Computed values

tetragonal Ti$_4$H$_5$ (space group P$\bar{4}$2m), (001)-plane biaxial strain: +3%, cell clamped out of plane by CHGNet 0.3.0 (machine-learned potential) => energy relative to the unstrained cell 11.08 meV/atom, mean in-plane stress, positive in tension 6.330 GPa
PbPdCo2O4 (space group P2/m), +1.5% uniaxial strain along [010] by PET-OMat-S (machine-learned potential) => energy relative to the unstrained cell 1.793 meV/atom, uniaxial stress, positive in tension 3.320 GPa
cubic europium titanate, uniaxially strained by +2% along [110], zero transverse strain by CHGNet 0.3.0 (machine-learned potential) => energy relative to the unstrained cell 3.899 meV/atom, uniaxial stress, positive in tension 4.935 GPa
monoclinic GeSi$_5$C$_5$Sn (space group Cm), under +1.2% shear between [100] and [010] by PET-MAD-S 1.6 (machine-learned potential) => energy relative to the unstrained cell 0.584 meV/atom, shear stress 1.260 GPa
orthorhombic ScTaGa$_2$As$_2$ (space group F222), (100)-plane biaxial strain: +1.5%, cell clamped out of plane by SevenNet-l3i5 (machine-learned potential) => energy relative to the unstrained cell 6.713 meV/atom, mean in-plane stress, positive in tension 3.896 GPa
trigonal InAl$_2$P$_3$ (space group P3m1), uniaxially strained by +2% along [1$\bar{1}$00], zero transverse strain by LAK => energy relative to the unstrained cell 4.063 meV/atom, uniaxial stress, positive in tension 2.913 GPa
monoclinic ZrTi$_7$N$_4$ (space group Cm), (001)-plane biaxial strain: +2%, cell clamped out of plane by GFN1-xTB (tight binding) (remark: doubtful: it relaxed to a cell whose proportions differ from the given one's by over 8%) => energy relative to the unstrained cell 13.97 meV/atom, mean in-plane stress, positive in tension 7.914 GPa
WMoN2 (space group P3m1), +3% biaxial strain in the (0001) plane, other dimensions held by PET-OMat-S (machine-learned potential) => energy relative to the unstrained cell 45.02 meV/atom, mean in-plane stress, positive in tension 21.69 GPa
tetragonal germanium (space group P4$_3$2$_1$2), +1.2% uniaxial strain parallel to [110] by GFN1-xTB (tight binding) => energy relative to the unstrained cell 0.911 meV/atom, uniaxial stress, positive in tension 1.086 GPa
trigonal Zn$_2$SSe (space group P3m1), -3% (0001) biaxial strain by Stillinger-Weber (force field) => energy relative to the unstrained cell 19.03 meV/atom, mean in-plane stress, positive in tension -5.300 GPa
orthorhombic molybdenum digermanide, +2% uniaxial strain parallel to [001] by SevenNet-0 (machine-learned potential) => energy relative to the unstrained cell 2.916 meV/atom, uniaxial stress, positive in tension 2.813 GPa
orthorhombic InGa$_2$Al$_2$Sb$_5$ (space group Imm2), (100)-plane biaxial strain: +2%, cell clamped out of plane by PBE+D3(BJ) => energy relative to the unstrained cell 8.947 meV/atom, mean in-plane stress, positive in tension 2.212 GPa